r2SCAN+rVV10 run on a-(Ge0.7Zr0.3)O2 (remark: a learned potential made the glass; this method failed its lab check; its conductivities tend to be low) finished: κ_AF(300 K) = 0.694 W/(m K), thermal diffusivity at room temperature = 0.324 mm²/s
r2SCAN+rVV10 run on amorphous Ge20S42Te38 (remark: a learned potential made the glass; the alloy has partly unmixed; this method failed its lab check; its conductivities tend to be low) finished: κ_AF(300 K) = 0.142 W/(m K), thermal diffusivity at room temperature = 0.117 mm²/s
r2SCAN+rVV10 run on a-S-As-Ga (22 at.% As and 18 at.% Ga, balance S) (remark: a learned potential made the glass; this method failed its lab check; its conductivities tend to be low) finished: κ_AF(300 K) = 0.231 W/(m K), thermal diffusivity at room temperature = 0.156 mm²/s
r2SCAN+rVV10 run on amorphous Sn47Ga22In22W9 oxide (remark: a learned potential made the glass; this method failed its lab check; its conductivities tend to be low) finished: κ_AF(300 K) = 0.786 W/(m K), thermal diffusivity at room temperature = 0.321 mm²/s
r2SCAN+rVV10 run on amorphous Hf54Ti46 oxide (remark: a learned potential made the glass; this method failed its lab check; its conductivities tend to be low) finished: κ_AF(300 K) = 0.913 W/(m K), thermal diffusivity at room temperature = 0.350 mm²/s
r2SCAN+rVV10 run on a-S-As (16 at.% As, balance S) (remark: a learned potential made the glass; this method failed its lab check; its conductivities tend to be low) finished: κ_AF(300 K) = 0.161 W/(m K), thermal diffusivity at room temperature = 0.120 mm²/s
r2SCAN+rVV10 run on a-Al21.6Hf18.4O41.4N18.6 (remark: a learned potential made the glass; this method failed its lab check; its conductivities tend to be low) finished: κ_AF(300 K) = 0.827 W/(m K), thermal diffusivity at room temperature = 0.342 mm²/s
r2SCAN+rVV10 run on amorphous Ge30Sb18Te52 (remark: a learned potential made the glass; this method failed its lab check; its conductivities tend to be low) finished: κ_AF(300 K) = 0.165 W/(m K), thermal diffusivity at room temperature = 0.132 mm²/s
r2SCAN+rVV10 run on a-Ge-Se-As (31 at.% Se and 27 at.% As, balance Ge) (remark: a learned potential made the glass; this method failed its lab check; its conductivities tend to be low) finished: κ_AF(300 K) = 0.208 W/(m K), thermal diffusivity at room temperature = 0.137 mm²/s
r2SCAN+rVV10 run on a-Hf-W-Ba-O (cation ratio Hf:W:Ba = 50:27:23) (remark: a learned potential made the glass; this method failed its lab check; its conductivities tend to be low) finished: κ_AF(300 K) = 0.514 W/(m K), thermal diffusivity at room temperature = 0.246 mm²/s
r2SCAN+rVV10 run on a-Se-Sb (36 at.% Sb, balance Se) (remark: a learned potential made the glass; this method failed its lab check; its conductivities tend to be low) finished: κ_AF(300 K) = 0.166 W/(m K), thermal diffusivity at room temperature = 0.126 mm²/s
r2SCAN+rVV10 run on amorphous Sb19Ge18Se45Te18 (remark: a learned potential made the glass; this method failed its lab check; its conductivities tend to be low) finished: κ_AF(300 K) = 0.139 W/(m K), thermal diffusivity at room temperature = 0.110 mm²/s